DFT results

ThGeF8 in Cmcm | r2SCAN+rVV10 | calculated minimum direct band gap: 6.92 eV
SbCl5 in P63/mmc | rev-vdW-DF2 | calculated minimum direct band gap: 1.27 eV
NbSn2ScO6 in R3 | HSE | calculated minimum direct band gap: 2.89 eV
AuLaS2 in P21/c | r²SCAN | calculated minimum direct band gap: 2.58 eV
NbSeCl3 in P2/c | r2SCAN+D4 | calculated minimum direct band gap: 1.16 eV
MgH2 in I41/amd | HSE | calculated minimum direct band gap: 5.79 eV | ρ_calc: 1.30 g/cc [measured: MgH2 (tetragonal, P42/mnm): density 1.45 g/cm³ (298 K)]
In2MgSiP4 in Pmn21 | HSE | calculated minimum direct band gap: 2.41 eV
SnPdF8 in C2 | r²SCAN | calculated minimum direct band gap: 1.48 eV
In2SiF6 in Fm-3m | r2SCAN+rVV10 | calculated minimum direct band gap: 3.93 eV
NiF3 (nickel trifluoride) in R-3 | r2SCAN+U | calculated minimum direct band gap: 1.59 eV
Cd3AgSeI5 in Cm | HSE | calculated minimum direct band gap: 2.54 eV | ρ_calc: 4.91 g/cc | formation energy ΔE_cp relative to the most competing phases: 22 meV per atom
PbF4 in I4/mmm | HSE | calculated minimum direct band gap: 4.27 eV